Task: estimate the r²SCAN result for orthorhombic Ba<sub>4</sub>TlSn<sub>3</sub> (No. 25).
Answer: phonon-limited resistivity at room temperature along the most conductive direction (r2SCAN) 63.10 μΩ cm

Q: What does HSE give for SrCaAs2O7 (C2)?
A: The theoretical VBM–CBM gap is 5.60 eV.

Q: What does phonons alone in r2SCAN, at 300 K give for trigonal Ni<sub>2</sub>BeSi<sub>2</sub> (No. 164)?
A: The r2SCAN electron mean free path at room temperature is 20.9 nm.

Task: estimate the linear response in r2SCAN result for orthorhombic TiVMoB<sub>2</sub> (No. 26).
Answer: e-ph coupling parameter λ from the r²SCAN meta-GGA 0.16